Computed values

rhodium aluminide (Pm-3m), chlorine at an interstitial site, most stable site, Cl next to 2 Al and 4 Rh by DFT-r2SCAN → nearest Cl–Al separation 2.10 Å, nearest Cl–Rh separation 2.20 Å, distance from Cl to the nearest ideal Al lattice site 1.61 Å
purple plague (Fm-3m), chlorine at an interstitial site, most stable site, Cl next to 4 Al and 1 Au, host Au displaced off the lattice sites by DFT-r2SCAN → nearest Cl–Al separation 2.54 Å, nearest Cl–Au separation 3.20 Å, off-center displacement of Cl from the vacancy at the nearest ideal Au site 0.87 Å
ruthenium aluminide (Pm-3m), chlorine at an interstitial site, most stable site, Cl next to 2 Al and 4 Ru by DFT-r2SCAN → nearest Cl–Al separation 2.11 Å, nearest Cl–Ru separation 2.23 Å, distance from Cl to the nearest ideal Al lattice site 1.49 Å
ScAl (Pm-3m), chlorine at an interstitial site, most stable site, Cl next to 2 Al and 4 Sc by DFT-r2SCAN → nearest Cl–Al separation 2.28 Å, nearest Cl–Sc separation 2.46 Å, distance from Cl to the nearest ideal Al lattice site 1.69 Å
the C2/m CuAl(010) / 7.4 Cl atoms per nm² / C2/m CuAl(010) junction, listed from the bottom up, close-packed rows parallel by DFT-r2SCAN (remark: an idealized interface; a lower structure may exist) → nearest-neighbour Cl–Al spacing (minimum) 2.16 Å, nearest-neighbour Cl–Cu spacing (minimum) 3.37 Å
Ru2Al3 (I4/mmm), interstitial chlorine (Cl_i) diffusion, at the highest saddle for diffusion within the (001) plane, Cl next to 5 Al and 1 Ru, host Ru displaced off the lattice sites by DFT-r2SCAN → nearest Cl–Al separation 2.08 Å, nearest Cl–Ru separation 2.16 Å, off-center displacement of Cl from the vacancy at the nearest ideal Ru site 1.34 Å, jump length of Cl 1.17 Å
Cl substituting for Ni at the Σ3 (111)[1-10] symmetric tilt grain boundary in CsCl-type NiAl, 7.04 solute atoms per nm² by DFT-r2SCAN (remark: the solute changed the boundary's structure; the solute may have parted the grains) → nearest-neighbour Cl–Al spacing (minimum) 2.31 Å, Bader charge qB of the Cl impurity -0.93 e, expansion normal to the boundary relative to the clean boundary 2.45 Å
Cl substituting for Sc at the Σ3 (112)[1-10] symmetric tilt grain boundary in L12 Al3Sc, 0.61 solute atoms per nm² by DFT-r2SCAN → nearest-neighbour Cl–Al spacing (minimum) 2.62 Å, nearest-neighbour Cl–Sc spacing (minimum) 2.67 Å, Bader charge qB of the Cl impurity -0.99 e, expansion normal to the boundary relative to the clean boundary 0.06 Å